{"compound": "beta-Ga2O3", "system": "v(O)–v(O) center, first O site 3-coordinate by Ga, mean 1.87 Å, second O site 3-coordinate by Ga, mean 1.87 Å, spin-only moments 1 μB (charge +1) and 0 μB (charge 0), charge +1 in a higher-lying local minimum", "method": "DD-r2SCAN", "remark": "one charge is never the lowest (negative U); the host also self-traps holes; such barriers missed their lab check, and real ones can be far lower", "Marcus hole-capture barrier, q = 0 [eV]": 0.29}
{"compound": "diamond cubic Si", "space_group": "Fd-3m", "system": "vacancy of Si next to interstitial Li, net spin 2 μB at charge +1 and 3 μB at charge 0", "method": "r²SCAN", "remark": "the spin is unsure; from an extrapolated curve; such barriers missed their lab check, and real ones can be far lower", "Marcus hole-capture barrier, q = 0 [eV]": 0.03}
{"compound": "4H-SiC", "space_group": "P63mc", "system": "interstitial Ti, net spin 2 μB at charge +2 and 3 μB at charge +1", "method": "r²SCAN", "remark": "such barriers missed their lab check, and real ones can be far lower", "Marcus barrier height for electron trapping at the defect with charge +2 [eV]": 0.47, "Marcus hole-capture barrier, q = +1 [eV]": 1.02}
{"compound": "monoclinic HfO2", "space_group": "P21/c", "system": "Pb on Hf's site, net spin 0 μB at charge 0 and 1 μB at charge -1", "method": "HISS", "remark": "one charge is never the lowest (negative U); such barriers missed their lab check, and real ones can be far lower", "Marcus barrier height for electron trapping at the defect with charge 0 [eV]": 0.29}
{"compound": "wurtzite GaN", "space_group": "P63mc", "system": "point defect v(N), M_tot = 0 μ_B at q = +3, M_tot = 1 μ_B at q = +2", "method": "HISS", "remark": "one charge is never the lowest (negative U); such barriers missed their lab check, and real ones can be far lower", "Marcus barrier height for electron trapping at the defect with charge +3 [eV]": 1.22, "classical hole capture barrier at charge +2 from the configuration coordinate diagram [eV]": 0.00, "Marcus hole-capture barrier, q = +2 [eV]": 0.00}
{"compound": "diamond-cubic Ge", "space_group": "Fd-3m", "system": "point defect Cu(Ge), M_tot = 1 μ_B at q = -2, M_tot = 0 μ_B at q = -3", "method": "r²SCAN", "remark": "one charge would lose its carrier to a band; the carrier changes its orbital on the way; such barriers missed their lab check, and real ones can be far lower", "Marcus barrier height for electron trapping at the defect with charge -2 [eV]": 0.04, "Marcus hole-capture barrier, q = -3 [eV]": 1.28}
{"compound": "beta-Si3N4", "space_group": "P63/m", "system": "interstitial Ir, net spin 2 μB at charge +1 and 1 μB at charge 0", "method": "HSE06", "remark": "other motions may carry the capture; such barriers missed their lab check, and real ones can be far lower", "Marcus barrier height for electron trapping at the defect with charge +1 [eV]": 0.32}
{"compound": "wurtzite AlN", "space_group": "P63mc", "system": "point defect C(N), M_tot = 2 μ_B at q = +1, M_tot = 1 μ_B at q = 0", "method": "DD-r2SCAN", "remark": "such barriers missed their lab check, and real ones can be far lower", "Marcus hole-capture barrier, q = 0 [eV]": 0.04}
{"compound": "sapphire (Al2O3)", "system": "point defect Se(O), net spin 1 μB at charge +3 and 0 μB at charge +2, in a metastable form at charge +3 and +2", "method": "DD-r2SCAN", "remark": "one charge is never the lowest (negative U); one vibration describes it poorly; such barriers missed their lab check, and real ones can be far lower", "Marcus barrier height for electron trapping at the defect with charge +3 [eV]": 1.97}
{"compound": "alpha-quartz SiO2", "space_group": "P3221", "system": "vacancy of O, net spin 1 μB at charge +1 and 0 μB at charge 0, in a metastable form at charge +1", "method": "r²SCAN", "remark": "one charge is never the lowest (negative U); from an extrapolated curve; such barriers missed their lab check, and real ones can be far lower", "Marcus barrier height for electron trapping at the defect with charge +1 [eV]": 2.15, "classical hole capture barrier at charge 0 from the configuration coordinate diagram [eV]": 0.11, "Marcus hole-capture barrier, q = 0 [eV]": 0.15}